Calculated properties

hexagonal Co2PI (P-6m2, no. 187) was studied in PET-OMat-S (machine-learned potential) (remark: without LO-TO splitting), where its top zone-centre optical mode equals 332 cm⁻¹.
trigonal Nb2C (niobium subcarbide) (P-3m1, no. 164) was studied in MACE-MPA-0 (machine-learned potential) (remark: without LO-TO splitting), where its top zone-centre optical mode equals 550 cm⁻¹.
rhombohedral ordered AlP0.5As0.5 (R3m, no. 160) was studied in PBEsol, where its lowest optical phonon frequency at Γ (imaginary shown as negative) equals 85.20 cm⁻¹.
Within PBEsol, hexagonal Fe2Se3O9 (P6_3/m, no. 176) (+3% uniaxial deformation along [0001], cell otherwise fixed) (remark: not the ground state) is found to have a m_e* of 1.74 m_0.